Simulation summary

Within a mean-field microkinetic model on optB88-vdW//rev-vdW-DF2 (worse than guessing on published processes), the EBCHDRu/HCOOH thermal ALD process for Ru on Ru(10-15) (doses: 10 Pa for 2 s then 100 Pa for 10 s, with 5 s purges, PhEt: ethylbenzene, chd: 1,3-cyclohexadiene) (remark: this model missed its lab check; every site acts as a step edge in the model; the precursor already loosens a ligand as it lands; the model has no sink for the precursor's carbon, so any that stays limits growth; unlimited, CVD-like growth from an endless supply of gas, with solid C favoured) is found to have a net per-cycle Ru growth at 300 °C of 6200 atoms/nm² and a net per-cycle Ru growth at 400 °C of 53000 atoms/nm².